Calculated properties

rMS-RPBEl gives MoCrAsP3 (Cm) a density of states within about 0.4 eV of the Fermi energy of 0.350 states/eV per atom.
r²SCAN gives a neutral Au antisite on the Sr site in Sr2AuSb (#123) (32-atom cell) a density of states within about 0.4 eV of the Fermi energy of 0.288 states/eV per atom.
HSE predicts that La-site Sr in LaRuGeSi2 (#107) (1 in 9) has a density of states within about 0.4 eV of the Fermi energy of 0.302 states/eV per atom.
MGGAC predicts that Co2IrCu2Al3 (#25) has a density of states within about 0.4 eV of the Fermi energy of 0.410 states/eV per atom, a spin polarization near the Fermi level of -8.57 % and a maximum local spin moment of 1.457 μ_B.